[DFT-HSE06] Li2Ba2SbBi (space group #187), Ni incorporated on the Li sublattice (NiLi) (next to 3 Bi), substitution level 1/8: calculated ε(lowest unoccupied) − ε(highest occupied) = 0.614 eV, total spin moment ms of the cell = 1 μ_B, highest spin magnetic moment among all atomic sites = 0.870 μ_B